La4Ir2Rh [C2/m], (110) surface, 12.2 Å film / HSE06 / work function: 2.59 eV
As3Ga3Ti10 [P-62m], hafnium-for-titanium substitution (next to 2 As, 3 Ga and 10 Ti), 1 of 20 replaced / rMS-RPBEl (remark: doubtful: it includes the strain energy of another functional's geometry) / substitution energy: -0.10 eV
KCu4S3 [P4/mmm], neutral K vacancy, 32-atom cell, from the pure elements / PBEsol / formation energy: 2.38 eV
As3S6Sc [P2_1/m], phosphorus-for-sulfur substitution (site 2 of 6), 1 of 24 replaced / LDA (remark: doubtful: the moment doesn't fit the electron count, so bands are partly filled on this k-mesh) / net spin moment of the cell: 0.567 μB / largest spin moment on one atom: 0.270 μB
Nb2S8TaW [Pmm2], arsenic-for-sulfur substitution (next to 1 Nb and 2 Ta), 1 of 16 replaced / r²SCAN+SOC (remark: doubtful: it includes the strain energy of another functional's geometry) / substitution energy: 2.33 eV
CoPtNi2Si5 [P3m1], (11-20) surface, 7.5 Å film / r2SCAN / work function: 4.87 eV
GaInS2Se [Cmc2_1], nanosheet, 2 ML / r²SCAN+D3(BJ) / cleavage energy: 0.30 J/m2
CoGaSc2 [Fm-3m], (110)-oriented surface, d_slab = 9.0 Å / r2SCAN (remark: not the ground state) / calculated band gap: 0.00 eV
HfNb2IrO8 [Cmmm], (010) surface, 10.2 Å film / vdW-DF2 (remark: doubtful: the run may have ended in a false, metastable or unconverged electronic or spin state) / density of states within about 0.2 eV of the Fermi level: 0.168 states/eV per atom
chalcopyrite CdSiAs2 [I-42d], Te substituting for Cd, 1 in 8 / HSE06 (remark: doubtful: it includes the strain energy of another functional's geometry) / substitution energy: 2.38 eV
Al2C4Ta5Zr [P-3m1], niobium-for-tantalum substitution (site 3 of 3), 1 of 20 replaced / r2SCAN / substitution energy: 0.10 eV
MoS7SeTa3 [R3m], neutral missing tantalum atom (site 3 of 3), 36 atoms per supercell / HSE06+D3(BJ) / density of states within about 0.4 eV of the Fermi level: 0.447 states/eV per atom